First-principles data

r²SCAN predicts that trigonal Ga<sub>3</sub>SbAs<sub>4</sub> [P3m1] has a density of 5.145 g/cm³, a mean distance to the nearest neighbour of 2.490 Å, a lattice constant a of 4.003 Å, a lattice constant c of 14.67 Å and a mean distance from the Sb site to its 4 nearest neighbours of 2.859 Å.
r²SCAN predicts that tetragonal Sc<sub>5</sub>Ta<sub>4</sub>S [I4/mmm] has a density of 7.761 g/cm³, a mean distance to the nearest neighbour of 2.720 Å, a lattice constant a of 3.533 Å, a lattice constant c of 33.63 Å and a mean distance from the Ta site to its 6 nearest neighbours of 2.861 Å.
r²SCAN predicts that orthorhombic Co<sub>2</sub>Zn<sub>2</sub>SnSi [Amm2] has a density of 7.239 g/cm³, a mean distance to the nearest neighbour of 2.395 Å, a lattice constant a of 4.286 Å, a lattice constant b of 5.339 Å, a lattice constant c of 7.929 Å and a mean distance from the Si site to its 6 nearest neighbours of 2.484 Å.
r²SCAN gives HfTaVN3 [P3m1] a density of 12.13 g/cm³, a mean distance to the nearest neighbour of 2.161 Å, a lattice constant a of 3.099 Å, a lattice constant c of 7.448 Å and a mean distance from the V site to its 6 nearest neighbours of 2.132 Å.
r²SCAN predicts that orthorhombic K<sub>2</sub>SI<sub>3</sub>Br<sub>3</sub> [Fmm2] has a density of 3.826 g/cm³, a mean distance to the nearest neighbour of 2.867 Å, a lattice constant a of 10.57 Å, a lattice constant b of 10.99 Å, a lattice constant c of 10.92 Å and a mean distance from the I site to its first shell of neighbours of 2.712 Å.
PBEsol predicts that MoZn7 [Fm-3m] has a density of 8.123 g/cm³, a mean distance to the nearest neighbour of 2.715 Å, a lattice constant a of 7.678 Å and a mean distance from the Mo site to its 12 nearest neighbours of 2.715 Å.
r²SCAN gives tetragonal TaNbCr<sub>4</sub>Mo<sub>2</sub> [P-4m2] a density of 9.956 g/cm³, a mean distance to the nearest neighbour of 2.630 Å, a lattice constant a of 4.297 Å, a lattice constant c of 6.087 Å and a mean distance from the Cr site to its 8 nearest neighbours of 2.633 Å.
PBEsol gives CrNi3 [P63/mmc] (remark: not the ground state) a density of 8.922 g/cm³, a mean distance to the nearest neighbour of 2.459 Å, a lattice constant a of 4.945 Å, a lattice constant c of 4.009 Å and a mean distance from the Ni site to its 12 nearest neighbours of 2.466 Å.
r²SCAN predicts that trigonal HfV<sub>3</sub>Ga<sub>2</sub>C<sub>2</sub> [P3m1] has a density of 7.989 g/cm³, a mean distance to the nearest neighbour of 2.225 Å, a lattice constant a of 3.010 Å, a lattice constant c of 13.11 Å and a mean distance from the Ga site to its 12 nearest neighbours of 2.882 Å.
r²SCAN predicts that triclinic SrVSbO<sub>6</sub> [P-1] (ordered P-1 structure with 67% unlike-atom pairs) has a density of 4.708 g/cm³, a mean distance to the nearest neighbour of 1.898 Å, a lattice constant a of 5.157 Å, a lattice constant b of 7.294 Å and a lattice constant c of 7.512 Å.
PBEsol predicts that La2Mn2CGa2 [C2/m] has a density of 6.956 g/cm³, a mean distance to the nearest neighbour of 2.258 Å, a lattice constant a of 11.10 Å, a lattice constant b of 4.097 Å, a lattice constant c of 7.345 Å and a β of the conventional cell of 129.6 °.
r²SCAN gives trigonal CoAg<sub>3</sub>Au<sub>3</sub>In<sub>5</sub> [P3m1] (remark: doubtful: the run may have ended in a false, metastable or unconverged electronic or spin state) a density of 9.889 g/cm³, a mean distance to the nearest neighbour of 2.821 Å, a lattice constant a of 5.697 Å, a lattice constant c of 9.245 Å and a mean distance from the Co site to its 15 nearest neighbours of 3.213 Å.
r²SCAN gives tetragonal In<sub>2</sub>AsP [P4/mmm] a density of 6.352 g/cm³ and a mean distance to the nearest neighbour of 2.794 Å.
r²SCAN gives Ba3ZrSn2O9 [P4/mmm] (at 3 GPa) a density of 6.925 g/cm³, a mean distance to the nearest neighbour of 2.229 Å and a mean distance from the Sn site to its 6 nearest neighbours of 2.062 Å.
r²SCAN gives hexagonal CdIn<sub>2</sub>HfO<sub>6</sub> [P-6m2] a density of 7.390 g/cm³, a mean distance to the nearest neighbour of 2.071 Å, a lattice constant a of 3.540 Å, a lattice constant c of 12.77 Å and a mean distance from the In site to its 6 nearest neighbours of 2.280 Å.
PBEsol gives orthorhombic In<sub>3</sub>AlP<sub>4</sub> [Cmmm] a density of 5.330 g/cm³, a mean distance to the nearest neighbour of 2.623 Å, a lattice constant a of 7.624 Å, a lattice constant b of 10.71 Å, a lattice constant c of 3.781 Å and a mean distance from the P site to its 6 nearest neighbours of 2.684 Å.
r²SCAN predicts that CdTi2Mo [P4/mmm] has a density of 7.302 g/cm³, a mean distance to the nearest neighbour of 2.764 Å, a lattice constant a of 3.250 Å, a lattice constant c of 6.549 Å and a mean distance from the Ti site to its 9 nearest neighbours of 2.829 Å.
r²SCAN predicts that orthorhombic SrCaLu<sub>4</sub>O<sub>8</sub> [Amm2] has a density of 8.206 g/cm³, a mean distance to the nearest neighbour of 2.227 Å, a lattice constant a of 10.89 Å, a lattice constant b of 3.272 Å, a lattice constant c of 10.85 Å and a mean distance from the Lu site to its 6 nearest neighbours of 2.252 Å.
r²SCAN gives rhombohedral Zr<sub>6</sub>GaN [R-3] a density of 6.604 g/cm³, a mean distance to the nearest neighbour of 2.349 Å, a lattice constant a of 8.487 Å, a lattice constant c of 7.632 Å and a mean distance from the Zr site to its first shell of neighbours of 2.245 Å.
PBEsol predicts that orthorhombic PtAu<sub>2</sub>Ag<sub>4</sub> [Cmmm] has a density of 14.51 g/cm³, a mean distance to the nearest neighbour of 2.742 Å, a lattice constant a of 4.212 Å, a lattice constant c of 2.778 Å and a mean distance from the Ag site to its first shell of neighbours of 2.853 Å.
r²SCAN gives CaGa2S4 [I4/m] a density of 3.031 g/cm³, a mean distance to the nearest neighbour of 2.366 Å, a lattice constant a of 7.482 Å, a lattice constant c of 6.024 Å and a mean distance from the Ga site to its 4 nearest neighbours of 2.290 Å.
In experiments on SrHfO3 (perovskite), the density is 7.74 g/cm³ (from unit-cell volume). r²SCAN predicts that hexagonal SrHfO<sub>3</sub> [P6<sub>3</sub>/mmc] has a density of 7.250 g/cm³, a mean distance to the nearest neighbour of 2.167 Å, a lattice constant a of 5.851 Å, a lattice constant c of 14.56 Å and a mean distance from the Sr site to its first shell of neighbours of 2.873 Å.
r²SCAN gives cubic CaCd [Fd-3m] a density of 4.986 g/cm³, a mean distance to the nearest neighbour of 3.207 Å, a lattice constant a of 7.407 Å and a shortest distance from Cd to another atom of 3.207 Å.
r²SCAN predicts that tetragonal HgZr<sub>2</sub>Mo [P4/mmm] has a density of 9.865 g/cm³, a mean distance to the nearest neighbour of 2.926 Å, a lattice constant a of 3.448 Å, a lattice constant c of 6.781 Å and a mean distance from the Hg site to its 14 nearest neighbours of 3.222 Å.
As measured, CuInSe2 (chalcopyrite, I-42d) has a density of 5.77 g/cm³. PBEsol gives orthorhombic CuInSe<sub>2</sub> [Cmmm] (ordered P2/m structure with 67% unlike-atom pairs) a density of 6.697 g/cm³ and a mean distance to the nearest neighbour of 2.500 Å.
PBEsol gives CrPt6Al [P4/mmm] a density of 17.93 g/cm³, a mean distance to the nearest neighbour of 2.727 Å, a lattice constant a of 3.866 Å, a lattice constant c of 7.742 Å and a mean distance from the Al site to its 12 nearest neighbours of 2.742 Å.
r²SCAN+rVV10 predicts that trigonal Sn<sub>3</sub>Se<sub>2</sub>Te [P-3m1] (initial structure: P3m1) has a density of 6.242 g/cm³, a mean distance to the nearest neighbour of 3.031 Å, a lattice constant a of 4.325 Å, a lattice constant c of 10.54 Å and a shortest distance from Sn to another atom of 3.009 Å.
r²SCAN predicts that orthorhombic PdSn<sub>3</sub>P<sub>4</sub> [Pmm2] has a density of 4.975 g/cm³ and a mean distance to the nearest neighbour of 2.443 Å.
r²SCAN predicts that hexagonal YPdHg [P-62m] has a density of 10.21 g/cm³, a mean distance to the nearest neighbour of 2.893 Å, a lattice constant a of 7.756 Å, a lattice constant c of 3.710 Å and a mean distance from the Hg site to its 4 nearest neighbours of 2.832 Å.
r²SCAN predicts that TiTlBr6 [R-3] has a density of 4.957 g/cm³, a mean distance to the nearest neighbour of 2.574 Å, a lattice constant a of 6.772 Å, a lattice constant c of 18.51 Å and a mean distance from the Tl site to its 6 nearest neighbours of 3.002 Å.
r²SCAN gives tetragonal ZrAuIn [P4<sub>2</sub>/mmc] a density of 9.523 g/cm³ and a mean distance to the nearest neighbour of 2.838 Å.
r²SCAN predicts that Mg3Pd3P4 [P-43m] has a density of 4.556 g/cm³, a mean distance to the nearest neighbour of 2.457 Å, a lattice constant a of 5.730 Å and a mean distance from the Pd site to its 4 nearest neighbours of 2.380 Å.